Computed values

Formula, Symmetry, System, Method, Remark, Result
the reaction CH3CH2I* → C2H5* + I* on Rh(111) precovered with 9.9 F per nm², -, 1.01 nm² cell, harmonic transition-state theory on RPBE//rev-vdW-DF2, any barrier to entering the layer is left out, "common logarithm of the reaction probability per surface collision from the gas phase at 300 °C, layer blocking not included -5.2"
RhSi (rhodium silicide), Pnma, "one Ar atom captured by the Si monovacancy, argon with 6 Rh and 4 Si in its coordination shell", DFT-r2SCAN, -, "lowest of the three local vibrational mode energies of Ar (host atoms fixed) 26 meV; Ar vibrational energy ħω (middle of three modes, frozen host lattice) 28 meV; energy of the highest of the three local vibrational modes of Ar in a frozen host lattice 29 meV"
Ge(111) with one Br bonded to every outermost Ge atom, -, "etch step (*Ge)3GeBr + H2O(g) + H2O(g) → (*Ge)3Ge(OH) + HBr(g) + H2O(g) (H2O replacing Br, with a second H2O as the proton's relay), surface unit cell of 1.25 nm²", HSE06-D3(BJ)//r²SCAN+rVV10, not checked against measurements, "joint adsorption energy of both molecules prior to reaction, with negative values for bound states -0.48 eV; energy of reaction between the separated reactants and the separated products 0.86 eV; reaction energy with products still adsorbed, relative to the separated reactants 0.06 eV; total desorption energy of both gaseous products 0.80 eV"
Si dangling bond with three N back-bonds and added SH near the Si3N4 interface on the polar faces of GaN, -, "1.0 Å deep in a-Si3N4 on N-face GaN (000-1), interface 2", TASK, one site in one model; a lower structure may be missing; the passivant also bonds to other atoms; the passivant doesn't stay bonded at the defect; the defect moves or rebonds away from this site; a nearby site is lower; a lower state of another sort isn't counted; the same calculation in HSE06 missed its lab check, thermodynamic charge transition level ε(+2/0) referenced to the GaN valence band maximum 1.62 eV
amorphous In-Ga-Zn oxide (In:Ga:Zn = 5:1:6), -, "In atom (bonded to 5 O; 3.54 Å from the defect) at two interstitial H from a split H2 (charge 0; as one H on metal and a hydroxyl; the metals nearest to either H are Zn at 1.7 Å, Zn at 1.8 Å, In at 2.7 Å, Zn at 2.7 Å and Zn at 2.7 Å)", HSE06 on r²SCAN geometries, "such values missed their lab check, which had only other elements; a learned potential made the glass", C_Q (e²qQ/h) of ¹¹⁵In 191 MHz
silicon dangling bond back-bonded to three silicon atoms near the interface of HfSiO4 with Si(001), -, "0.5 Å into the Si from interface 2, the lower (001) face of Si against HfSiO4, total charge 0, reaction: Si-H + H2O → Si-OH + H2", DFT-HSE06, one path at one site in one model; an end point may not be fully relaxed; not checked against measurements, "IS energy vs. isolated neutral passivated site + H2O(g) 0.10 eV; TS energy vs. isolated neutral passivated site + H2O(g) 1.39 eV; E_final − [E(isolated neutral passivated site) + E(H2O, gas)] -0.32 eV"
Si (silicon), -, "point defect Ti_{i}, charge 0, spin 1, about C3v symmetry, nucleus: Si with 4 Si at 2.34 to 2.35 Å, 4.52 Å from the atom with the most spin, mean of 6 alike", DD-PBE0 on HSE06 geometries, the ground state is unsure, spin-up minus spin-down electron count in the atom's Voronoi cell 0.006 electrons
GaN (gallium nitride), -, "(Si_{Ga}–V_{Ga}) defect complex, most stable geometry for each charge state", DFT-r2SCAN, not checked against measurements, "relaxation volume for q = -1, E_F at the VBM -3.5 Å^3; V_rel (q = -1, E_F = CBM) -9.2 Å^3; ∂E^f/∂ε_biax, (001) plane, tensile ε > 0, q = -1, E_F = VBM 80 meV/%; dE_f/dε for uniaxial stress ∥ [100] (ε > 0 in tension, q = -1, E_F = E_VBM, min. over orientations) -1 meV/%; strain coefficient of the formation energy (tension positive) for uniaxial loading along [100] with free lateral relaxation, most positive over orientations, charge -1, Fermi level at E_V 59 meV/%"
adsorbed Fe cluster of size n = 6 on Cu(100), -, "most stable cluster geometry obtained, surface reaction not included", r²SCAN+rVV10, this method missed its lab check; rests on an intact structure that is metastable against reacting with the surface, energy gain per atom on clustering of isolated adatoms (positive if clustering is favorable) 0.68 eV; ΔE for detaching one adatom to infinite separation on the surface 0.82 eV; E_form per atom (vs. bulk metal) 1.03 eV; E_b/n relative to isolated gas-phase atoms (positive = bound) 3.86 eV; reaction energy for dissociation into adsorbed fragments of 4 and 2 atoms 0.94 eV; reaction energy for dissociation into adsorbed fragments of 3 and 3 atoms 1.13 eV
reaction SiH2I2* → SiHI2* + H* on Si-terminated tetragonal MoSi2(112) precovered with 4.0 PF3 per nm², -, 1.24 nm² surface supercell, harmonic transition-state theory on optB88-vdW//rev-vdW-DF2, "the same calculation in rev-vdW-DF2 missed its lab check on clean surfaces' barriers; the surface itself rearranges; the layer rearranges into a lower form than its reference; an adsorbed state may be short-lived; the layer has a lower arrangement that the search missed; the search may have missed a lower arrangement of the layer; only an estimate, as no saddle converged; may be too fast, as any rise to the separated fragments isn't counted", "log10 of the reverse rate constant in s⁻¹ at 300 °C, per site at unit coverages -7.6"
Ruddlesden-Popper Sr5Ti4O13 with 2 Al on Ti sites and 1 O vacancy per 2 formula units, -, "relaxed to zero stress, lowest-energy configuration sampled, SG C2", DFT (LDA), not checked against measurements, calculated E_g 1.40 eV
O vacancy with 2 La in place of 2 Hf beside it near the interface of orthorhombic HfO2(100) on amorphous SiO2, -, located 0.7 Å inside the orthorhombic HfO2 layer from interface 1, TASK, one site in one model; shallow levels aren't counted; includes a wider rearrangement of the stack, thermodynamically stable charge state at E_F = E_VBM of orthorhombic HfO2 0.00 e; favoured charge state with the Fermi level at the conduction band edge of orthorhombic HfO2 -2 e
model structure 3 for the SiO2-on-Si(001) system, -, "Si dangling bond (backed by three Si, a centre of the Pb family) with added NH2 (charge 0; 0.1 Å into the amorphous SiO2 from the interface; nearest its centre are N at 0.2 Å, H at 1.1 Å and H at 1.1 Å) in a stack", PBEsol on HSE06 geometries, atoms' shifts narrowly missed their lab check; one small model of the interface, "defect-induced Si 2p XPS binding energy shift in the initial-state approximation, averaged over 2 atoms located 4.0 Å from the center of the defect 0.03 eV; initial-state Si 2p binding energy shift due to the defect, for a single atom 4.2 Å from the defect centre 0.03 eV; defect-induced O 1s XPS binding energy shift in the initial-state approximation, averaged over 2 atoms located 4.3 Å from the center of the defect 0.02 eV; initial-state O 1s binding energy shift due to the defect, for a single atom 4.6 Å from the defect centre 0.07 eV; initial-state Si 2p binding energy shift due to the defect, for a single atom 4.6 Å from the defect centre 0.09 eV"
α-cristobalite SiO2(101) with 2.4 OSiMe3 and 2.4 OH per nm², -, "band of the antisymmetric C-H stretch of CH3 bonded to Si (10 modes per cell) at the reacting site after the step O-H* + SiMe3(NMe2) → O-SiMe3* + HNMe2, 1.6 nm² cell", DFT-PBEsol, one of several forms of this termination; the product may have lower forms, mean length of the bonds involved in the stretch 1.103 Å
a free-standing (101) film of 6 cation layers cut from polar orthorhombic (Pca21) ZrO2, -, "polar axis c, with 1 × (F⁻ added on the positive face and O replaced by F on the negative face) per 37 Å² cell", PBEsol on r²SCAN+rVV10 geometries, not checked against measurements; the bare film is only metastable, "ΔE per added surface charge pair vs. the bare slab (HF consumed, H2O released, ΔE < 0 is favorable) -3.448 eV"
WC (tungsten carbide), P-6m2, "WC structure, under uniaxial compressive stress along [0001]", DFT-PBEsol, not checked against measurements, "compressive σ_ideal (Cauchy stress, first peak) 233.2 GPa; engineering compressive strain at the ideal compressive strength 18 %"
O-site N near the a-SiO2/a-InGaZnO4 interface, -, "interface 1, depth 2.5 Å into a-InGaZnO4, CN(Ga) = 1, CN(In) = 1, CN(Zn) = 1", DFT-HSE06, one site in one model, "spin-only total magnetic moment of the supercell, charge state 0 1 μB; minimum bond length at the N atom (N–Ga bond), charge state 0 1.911 Å; Q(N) from IAO analysis, charge state 0 -0.66 e; maximum Hirshfeld spin moment on a single atom (N), charge state 0 0.81 μB"
amorphous In-Zn-O with In:Zn = 1:5, -, "O atom (bonded to 4 Zn; 3.41 Å from the defect) at interstitial H (charge +1; as a hydroxyl; nearest metals Zn at 2.4 Å, Zn at 2.4 Å, Zn at 2.6 Å, Zn at 2.6 Å and In at 2.7 Å)", DFT-r2SCAN, "such values missed their lab check; a learned potential made the glass; the sign means little, as η is near 1", C_Q (e²qQ/h) of ¹⁷O -1.61 MHz; electric field gradient asymmetry parameter 0.95
Al in place of Zr at the 180° domain wall on (010) in polar orthorhombic (Pca21) ZrO2, -, "with the tetragonal pattern kept and the polar layers in register, charge -1, defect at (0, 0, 0) of the non-polar parent's cell, one defect per 54 Å² of wall, wall moving with oxygen staying in its cation tetrahedron", LDA on r²SCAN+rVV10 geometries, "not checked against measurements; the wall slides freely from some places; uncorrected for its images' field, which can attract the wall; may be far too low, as this method favours a form midway through the step", "E_b (wall step through the defect, easier direction) 0.090 eV; E_b (wall step through the defect, harder direction) 0.234 eV"
(0001) surface of β-Si3N4 terminated by F (6.0 nm⁻²) and NH (6.0 nm⁻²), -, "etch step (*N)2SiF2 + CF4(g) → (*N)SiF3 + *N(CF3) (CF4 breaking the Si-N back bond; once the site has reacted with 1 HF; the site also has a dative bond to *NH2), 1.50 nm² supercell", r²SCAN+rVV10, one edge is a state of the slab's back, slab HOMO energy vs. vacuum before the reaction step -6.47 eV; slab LUMO energy vs. vacuum before the reaction step -1.86 eV
activated complex of the gas-phase ligand exchange WBr5 + SiH3N(CH3)2 → W(N(CH3)2)Br4 + SiH3Br, -, reaction path with spin multiplicity 2, ωB97X-V, -, breaking W–Br bond length 2.66 Å; Mayer bond order (MBO) of the W–Br bond being broken 0.59; breaking Si–N bond length 2.11 Å; Mayer bond order (MBO) of the Si–N bond being broken 0.54; incipient W–N bond distance 2.17 Å; BO_Mayer(W–N) of the forming bond 0.64
magnesium aluminate spinel, Fd-3m, point defect Se_{O}, DFT-HSE06, a further charge may be stable, max. stable charge state q 4 e; lowest value of q among the stable charge states 0.00 e
C (carbon), Fd-3m, "point defect Ag_{C}, charge +2, spin 1/2, about C3v symmetry, nucleus: C with 4 C at 1.52 to 1.54 Å, 5.45 Å from the atom with the most spin, mean of 3 alike", r²SCAN on HSE06 geometries, in a test radical the isotropic part was over 25% off the all-electron value, isotropic ¹³C hyperfine coupling constant 6.65 MHz; anisotropic ¹³C HFC A_aniso (A∥ = A_iso + 2A_aniso) 1.05 MHz
CHOH_ads → HCO_ads + H_ads on aluminum-terminated NiAl(100), -, -, harmonic transition-state theory on RPBE//rev-vdW-DF2, -, "200 °C forward rate constant, log10(k/s⁻¹) 9.3; 300 °C forward rate constant, log10(k/s⁻¹) 10.0; 400 °C forward rate constant, log10(k/s⁻¹) 10.4; log10 of the reverse rate constant in s⁻¹ at 300 °C, per site at unit coverages -3.3"